First-principles data

a shorted metal-ferroelectric-metal structure of Pca2_1 Hf₀.₅Zr₀.₅O₂(001) with Mo(110) as top and bottom electrodes (monodomain layer 8 cation planes thick, ordered cation sublattice, abrupt junctions, bcc Mo strained to be commensurate with the layer, P measured from cubic fluorite, O-rich upper interface (1/2 extra per outermost cation), polarized toward it) was studied in LDA on r²SCAN+rVV10 geometries (remark: not checked against measurements), where its shift of the top interface's electron barrier from the stoichiometric interface's equals 0.06 eV.

a shorted capacitor of polar (Pca21) Hf0.5Zr0.5O2 (111) between Rh(111) electrodes (6 cation planes thick, ordered alloy, fcc Rh strained to fit the film, abrupt single-domain model, polarization counted from cubic fluorite, with 1/2 H added for each outermost cation at its top interface, polarized toward the top interface) was studied in PBEsol on r²SCAN+rVV10 geometries (remark: not checked against measurements), where its shift of the top interface's electron barrier from the stoichiometric interface's equals 0.01 eV.

Within TASK on r²SCAN+rVV10 geometries, a ferroelectric o-phase (Pca21) Hf₀.₅Zr₀.₅O₂ (001) layer between two grounded N-terminated TiN (111) contacts (8 cation planes thick, ordered alloy, rock-salt TiN strained to fit the film, abrupt single-domain model, polarization counted from cubic fluorite, with 1 O added for each outermost cation at its top interface, polarized toward the top interface) (remark: not checked against measurements; an electrode reconstructed; an electrode reconstructed in the reference capacitor) is found to have a shift of the top interface's electron barrier from the stoichiometric interface's of -2.12 eV.